Calculated properties

thermal ALD of TiN on N/Ti-terminated TiN(100) from Ti(N(CH3)2)2Cl2, then NH3, then H2, doses: 10 Pa for 2 s then 100 Pa for 10 s then 100 Pa for 10 s, with 5 s purges by a mean-field microkinetic model on r²SCAN+rVV10//rev-vdW-DF2 (worse than guessing on published processes) (remark: this model missed its lab check; the model lacks some of a nitride's states, so a lack of growth may be false; growth from the precursor alone may be false; the model has no sink for the precursor's carbon, so any that stays limits growth; no growth of TiN; that may be false, as this functional puts deposition too far uphill) => net N growth per cycle (400 °C) 0.055 atoms/nm², net Ti growth per cycle (400 °C) 0.055 atoms/nm²